{"formula": "Tl3AgMn2Cl9", "sg": "P-3m1", "xc": "r2SCAN+U+rVV10", "average net Bader charge per Tl atom [e]": 0.81, "average net Bader charge per Ag atom [e]": 0.77, "average net Bader charge per Mn atom [e]": 1.50, "average net Bader charge per Cl atom [e]": -0.69}
{"formula": "MgPt7Bi2P2", "sg": "I4/mmm", "xc": "r2SCAN", "DOS at the Fermi level [per eV per atom]": 0.45}
{"formula": "rhombohedral intermetallic EuPdAu₄", "sg": "R3m", "xc": "r2SCAN", "magnetic moment per atom [Bohr magnetons per atom]": 1.15}
{"formula": "Ba3Sr4Ag4", "sg": "Immm", "xc": "r2SCAN", "mean atomic volume [Å³/atom]": 39.5}